Crystal  System  Theory  Remark  Result
loss of one H atom from adsorbed CH3CH to the surface, forming CH3C* and H*, on Al-terminated NiAl(100)  -  optB88-vdW//rev-vdW-DF2  the same calculation in rev-vdW-DF2 missed its lab check  intrinsic activation energy of the surface step, from the adsorbed reactant 1.42 eV
reaction Ru(cymene)(chd)* → Ru(chd)* + cymene* on Ru(0001) precovered with 5.0 O per nm²  1.59 nm² cell, chd: 1,3-cyclohexadiene, cymene: p-cymene  rev-vdW-DF2  this method missed its lab check on clean surfaces' barriers; DFT didn't follow the whole path  intrinsic activation energy of the surface step, from the adsorbed reactant 0.98 eV
the reaction Al(CH3)BrCl* → Al(CH3)Br* + Cl* on Al-terminated D023-ZrAl3(110)  -  rev-vdW-DF2  this method missed its lab check  intrinsic activation energy of the surface step, from the adsorbed reactant 0.14 eV; transition-state level on the energy profile, with the gas-phase reactant as zero -1.85 eV
the reaction Hf(CH3O)(MeCp)2N* → Hf(CH3O)(MeCp)2* + N* on Hf/N-terminated HfN(100)  -  RPBE//rev-vdW-DF2  -  intrinsic activation energy of the surface step, from the adsorbed reactant 2.95 eV
CH2CCH(a) → CHCCH(a) + H(a) on the Ir(100) facet  -  rev-vdW-DF2  this method missed its lab check  intrinsic activation energy of the surface step, from the adsorbed reactant 1.22 eV
SiH3Cl* → SiH3* + Cl* on CoSi(100) (Co/Si-terminated) with 3.2 nm⁻² of preadsorbed N,N'-dimethylacetamidinate  1.56 nm² cell, Me-amd: N,N'-dimethylacetamidinate  r²SCAN+rVV10//rev-vdW-DF2  the same calculation in rev-vdW-DF2 missed its lab check on clean surfaces' barriers; the surface itself rearranges; the layer rearranges into a higher form than its reference, and a lower one may exist; it may split as it lands; the layer has a lower arrangement that the search missed; the slab's lower magnetic state isn't used  intrinsic activation energy of the surface step, from the adsorbed reactant 0.63 eV
dissociation of adsorbed SiH2I2 into SiH2I* and I* on the Ru/Si-terminated (110) surface of CsCl-type RuSi at an O precoverage of 12.3 nm⁻²  0.97 nm² cell  optB88-vdW//rev-vdW-DF2  the same calculation in rev-vdW-DF2 missed its lab check on clean surfaces' barriers; the surface itself rearranges; the layer rearranges into a lower form than its reference; it may split as it lands; the layer has a lower arrangement that the search missed; counts from the reactant's rearranged layer; the search may have missed a lower arrangement of the layer; may include a further rebuilding of the surface  intrinsic activation energy of the surface step, from the adsorbed reactant 1.57 eV
the reaction RuF5* → RuF4* + F* on Al-terminated RuAl(100) precovered with 14.9 H per nm²  1.07 nm² cell  rev-vdW-DF2  this method missed its lab check on clean surfaces' barriers; the layer rearranges into a higher form than its reference, and a lower one may exist  intrinsic activation energy of the surface step, from the adsorbed reactant 0.69 eV
bond-breaking step MoOF4* → MoOF3* + fluorine adatom on molybdenum (110) with a preadsorbed CO density of 10.7 nm⁻²  1.12 nm² cell  RPBE//rev-vdW-DF2  a ligand has nearly left the adsorbed molecule; the reactant is unbound in this method, so this means little  intrinsic activation energy of the surface step, from the adsorbed reactant 0.39 eV
reaction Rh(acac)3* → Rh(acac)2* + acac* on Rh(211) predosed with 1.1 acac per nm²  1.78 nm² cell, acac: acetylacetonate  RPBE//rev-vdW-DF2  DFT didn't follow the whole path; the reactant is unbound in this method, so this means little  intrinsic activation energy of the surface step, from the adsorbed reactant 1.96 eV
elementary step SiH2I2* → SiH2I* + I* on the Si termination of Mo3Si(110) at 8.9 nm⁻² Cl precoverage  1.35 nm² cell  rev-vdW-DF2  this method missed its lab check on clean surfaces' barriers; it may split as it lands; the layer rearranges into a higher form than its reference, and a lower one may exist  intrinsic activation energy of the surface step, from the adsorbed reactant 2.93 eV
reaction Al(N(CH3)2)2(dmap)* → Al(N(CH3)2)(dmap)* + N(CH3)2* on Al/Cu-terminated η2-CuAl(001) (axes b < c < a)  dmap: 1-dimethylamino-2-propoxide  r²SCAN+rVV10//rev-vdW-DF2  the same calculation in rev-vdW-DF2 missed its lab check  intrinsic activation energy of the surface step, from the adsorbed reactant 1.66 eV; transition-state level on the energy profile, with the gas-phase reactant as zero -2.07 eV
SiI2(ads) → SiI(ads) + I(ads) on NbSi2(10-12) (Si termination, Si precoverage 15.6 nm⁻²)  1.53 nm² cell  r²SCAN+rVV10//rev-vdW-DF2  the same calculation in rev-vdW-DF2 missed its lab check on clean surfaces' barriers; the surface itself rearranges; the layer rearranges into a lower form than its reference; an adsorbed state may be short-lived; the layer has a lower arrangement that the search missed; the layer is metastable  intrinsic activation energy of the surface step, from the adsorbed reactant 0.11 eV; reverse activation barrier from the separately adsorbed products 0.70 eV
Si3H8* → SiH3SiH2SiH2* + H* over Si-terminated tetragonal MoSi2(112) in the presence of 2.4 (CH3)3CN per nm²  1.65 nm² cell  optB88-vdW//rev-vdW-DF2  the same calculation in rev-vdW-DF2 missed its lab check on clean surfaces' barriers  intrinsic activation energy of the surface step, from the adsorbed reactant 0.97 eV; reverse activation barrier from the separately adsorbed products 1.73 eV; transition-state level on the energy profile, with the gas-phase reactant as zero 0.40 eV
elementary step Ta(HCl)NCl3(ad) → TaNCl3(ad) + HCl(ad) on ε-TaN(10-11) terminated by N atoms  -  rev-vdW-DF2  this method missed its lab check; a reactant or product has no intact minimum  intrinsic activation energy of the surface step, from the adsorbed reactant 0.14 eV
SiH2I2(ads) → SiHI2(ads) + H(ads) on NiSi2(111) (Si termination, Si precoverage 15.6 nm⁻²)  1.15 nm² cell  RPBE//rev-vdW-DF2  a lower path, on which other bonds change too, may exist; only an estimate, as no saddle converged; the reactant is unbound in this method, so this means little  intrinsic activation energy of the surface step, from the adsorbed reactant 0.71 eV
the reaction Si2Cl6* → SiCl2SiCl3* + Cl* on Ni-terminated δ-Ni2Si(100) (axes b < a < c) precovered with 3.8 CO per nm²  1.05 nm² cell  r²SCAN+rVV10//rev-vdW-DF2  the same calculation in rev-vdW-DF2 missed its lab check on clean surfaces' barriers; the layer rearranges into a higher form than its reference, and a lower one may exist; DFT didn't follow the whole path  intrinsic activation energy of the surface step, from the adsorbed reactant 0.46 eV
the reaction Al(C2H5)3* → Al(C2H5)2* + C2H5* on Al/Rh-terminated RhAl(110) precovered with 3.0 PF3 per nm²  1.01 nm² cell  optB88-vdW//rev-vdW-DF2  the same calculation in rev-vdW-DF2 missed its lab check on clean surfaces' barriers; a bond is so stretched that an adsorbate may be little more than its pieces; the layer rearranges into a higher form than its reference, and a lower one may exist; an adsorbed state may be short-lived; it may split as it lands  intrinsic activation energy of the surface step, from the adsorbed reactant 0.26 eV
the reaction cyclo[C(CH2CH3)(SiH)CHCHCHCH]* → cyclo[C(CH2CH3)(Si)CHCHCHCH]* + H* on Co/Si-terminated CoSi2(110)  -  rev-vdW-DF2  this method missed its lab check  intrinsic activation energy of the surface step, from the adsorbed reactant 0.54 eV
the reaction Cu(P(CH3)3)(acac)* → Cu(CH3C(O)CHC(CH2)O)(P(CH3)3)* + H* on Al-terminated θ-CuAl2(001) precovered with 16.4 H per nm²  1.83 nm² cell, acac: acetylacetonate  optB88-vdW//rev-vdW-DF2  the same calculation in rev-vdW-DF2 missed its lab check on clean surfaces' barriers; the surface itself rearranges; a bond is so stretched that an adsorbate may be little more than its pieces; the layer rearranges into a higher form than its reference, and a lower one may exist; an adsorbed state may be short-lived; it may split as it lands; may include a further rebuilding of the surface; a lower path, on which other bonds change too, may exist  intrinsic activation energy of the surface step, from the adsorbed reactant 2.14 eV
adsorbed cyclo[C(CH3)(SiH)CHCHCHCH] → adsorbed methylcyclopentadienyl + adsorbed SiH on ZrSi2(021), Si-terminated, axes c < a < b  -  r²SCAN+rVV10//rev-vdW-DF2  the same calculation in rev-vdW-DF2 missed its lab check  intrinsic activation energy of the surface step, from the adsorbed reactant 0.39 eV
the reaction CHCHCH* → C2H2* + CH* on Si/Ti-terminated C54-TiSi2(131) (axes a < b < c)  -  rev-vdW-DF2  this method missed its lab check; a much lower path may exist  intrinsic activation energy of the surface step, from the adsorbed reactant 1.26 eV
reaction SiH2I2* → SiHI2* + H* on Si-terminated IrSi(011) (axes b < a < c) precovered with 4.4 PF3 per nm²  1.57 nm² cell  optB88-vdW//rev-vdW-DF2  the same calculation in rev-vdW-DF2 missed its lab check on clean surfaces' barriers; the barrier may be too low, as DFT didn't follow the whole path  intrinsic activation energy of the surface step, from the adsorbed reactant 1.47 eV; transition-state level on the energy profile, with the gas-phase reactant as zero 0.94 eV
the reaction Ni(CH2CHCH2)(Cp)* → Ni(cyclo[CCHCHCHCH])(CH2CHCH2)* + H* on Ni/Si-terminated NiSi(010) (axes b < a < c)  -  RPBE//rev-vdW-DF2  the barrier may be far too high, as the path may not begin at the reactant's lowest pose  intrinsic activation energy of the surface step, from the adsorbed reactant 0.88 eV; transition-state level on the energy profile, with the gas-phase reactant as zero 0.27 eV